HfCuGaAl (Pmmm); DFT (r2SCAN); Drude plasma frequency: 5.24 eV; RMS Fermi velocity: 7.42 ×10⁵ m/s; product of resistivity and mean free path: 14.2 ×10⁻¹⁶ Ω m²; ωp,min: 4.84 eV; plasma frequency along the direction where it is highest: 5.64 eV; ρλ product along the best axis: 11.6 ×10⁻¹⁶ Ω m²